First-principles data

hybrid DFT (HSE06) gives a Si vacancy decorated with 3 H atoms near the interface of HfSiO$_{4}$ on Si(001) (3.1 Å into the Si from interface 1, the upper (001) face of Si against HfSiO4) (remark: one site in one model; includes a wider rearrangement of the stack; the defect moves or rebonds away from this site; not checked against measurements) a binding energy (positive if bound) relative to 3 separate atoms of interstitial H 7.9 Å into the Si (Fermi level at the VBM of Si) of 3.53 eV, a binding energy (positive if bound) relative to 3 separate atoms of interstitial H 7.9 Å into the Si (Fermi level at mid-gap of Si) of 4.96 eV and a binding energy (positive if bound) relative to 3 separate atoms of interstitial H 7.9 Å into the Si (Fermi level at the CBM of Si) of 4.73 eV.